crystal, system, functional, largest principal self-force constant with all other atoms frozen [eV/Å²], second-largest eigenvalue of the single-atom Hessian (all other atoms frozen) [eV/Å²], self-force constant along the softest principal axis with the rest of the lattice frozen [eV/Å²], harmonic ZPE(H) − ZPE(D) [meV]
2H-tungsten disulfide, "H in an interstitial position next to a S vacancy, 2H polytype, at the measured lattice, charge +1, C3v symmetry, atom: the defect's H, with 3 W as neighbours", r2SCAN, 4.53, 2.57, 2.49, 50